Calculated properties

gaseous W(NH2)3F3 / ωB97X-D3(BJ) / dipole moment 6.72 D
gaseous Al(CH3O)2(CH3) / ωB97X-D3(BJ) / dipole moment 1.18 D
gaseous Hf(CH3CH(CH3)O)F3 / ωB97X-D3(BJ) / dipole moment 3.36 D
gaseous Nb(N(CH3)2)4(CH3) / ωB97X-D3(BJ) / dipole moment 1.48 D
gaseous Ru(CH3)CpCl2(CO) / ωB97X-D3(BJ) / dipole moment 7.74 D
gaseous MoCl3F3 / ωB97X-D3(BJ) / dipole moment 0.94 D
gaseous TaH2Cp2I / ωB97X-D3(BJ) / dipole moment 6.86 D
gaseous Mo((CH3)3CN)2(N(CH3)2)(NH2NH) / ωB97X-D3(BJ) / dipole moment 1.89 D
gaseous S(NMe2)2, name: bis(dimethylamido)sulfur / ωB97M-V without VV10//ωB97X-D3(BJ) / dipole moment 2.21 D
aqueous [Ba(NH3)(H2O)8]²⁺, capped square antiprismatic, singlet / ωB97M-V/SMD//B3LYP-D4 with no outer waters / dipole moment (about the center of mass) 7.05 D
gaseous WO2(OtBu)2, name: bis(tert-butoxo)dioxotungsten / ωB97M-V without VV10//ωB97X-D3(BJ) / dipole moment 4.70 D
gaseous RuH(cymene)(CH3), cymene: p-cymene / ωB97X-D3(BJ) / dipole moment 3.32 D
gaseous Sc(CH3C(O)O)Br2 / ωB97X-D3(BJ) / dipole moment 4.71 D
gaseous CoCp(thf), name: (cyclopentadienyl)(tetrahydrofuran)cobalt / ωB97M-V without VV10//ωB97X-D3(BJ) / dipole moment 6.68 D
gaseous SiI2(CH2CH3)2 / ωB97X-D3(BJ) / dipole moment 2.38 D
gaseous CH3N(CH3)Si(GeH3)(N(CH3)2)N(CH3)CH3 / ωB97X-D3(BJ) / dipole moment 1.85 D
gaseous TiCp(OH)3 / ωB97X-D3(BJ) / dipole moment 2.14 D
gaseous Ru(OSi(OSiH3)2(CH2CH3))Cp(CO)2 / ωB97X-D3(BJ) / dipole moment 4.60 D
gaseous Rh(C2H4)2(C2H5)(acac)I, acac: acetylacetonate / ωB97X-D3(BJ) / dipole moment 6.12 D
gaseous SbH2(NEt2), name: (diethylamido)dihydridoantimony / ωB97M-V without VV10//ωB97X-D3(BJ) / dipole moment 0.71 D
gaseous Hf(SiH3)(NMe2)3, name: tris(dimethylamido)(silyl)hafnium / ωB97M-V without VV10//ωB97X-D3(BJ) / dipole moment 3.82 D
gaseous In(CH3S)Cl2 / ωB97X-D3(BJ) / dipole moment 2.60 D
gaseous Ru(thd)3, from the crystal with space group C2/c, 4 formula units per primitive cell, hypothetical packing copied from the Sc analogue, an ordered model of a disordered crystal / rev-vdW-DF2 / dipole moment 0.73 D / mean Ru-O bond length 1.995 Å
gaseous Fe(C10H16NO2)(hmds) (C10H16NO2 has SMILES CC([O-])=CC(C)=NCC1CCCO1), from the crystal with space group P21/c, 4 formula units per primitive cell / rev-vdW-DF2 / dipole moment 5.93 D / mean Fe-O bond length 2.064 Å / mean Fe-N bond length 1.958 Å
gaseous Ga(CH3CH(CH3)O)(CH3)2 / ωB97X-D3(BJ) / dipole moment 1.55 D
gaseous Hf(OOH)F3 / ωB97X-D3(BJ) / dipole moment 2.45 D
gaseous Cr2(C11H19N2)4 (C11H19N2 has SMILES CC(C)(C)c1cc(C(C)(C)C)[n-]n1), from the crystal with space group P2/c, 4 formula units per primitive cell / rev-vdW-DF2 (remark: the crystal's bond lengths may be wrong, to judge by measurements) / dipole moment 0.61 D / mean Cr-N bond length 2.003 Å / mean bridged Cr-Cr distance 2.384 Å
gaseous Nb(C2H5)(CH3)3Cl / ωB97X-D3(BJ) / dipole moment 1.26 D
gaseous triplet RuH(OC6H5)(acac)2(CO), acac: acetylacetonate / ωB97X-D3(BJ) (remark: a species has a lower, rearranged form; a species is a high-lying triplet, not what would really form) / dipole moment 4.31 D
gaseous Ir(N(CH3)2)Cl2 / ωB97X-D3(BJ) / dipole moment 5.69 D
gaseous Ta((CH3)3CNH)(N(CH3)2)3Cl / ωB97X-D3(BJ) / dipole moment 4.12 D
gaseous Zr(NHtBu)(OMe)3, name: (tert-butylamido)trimethoxozirconium / ωB97M-V without VV10//ωB97X-D3(BJ) / dipole moment 0.15 D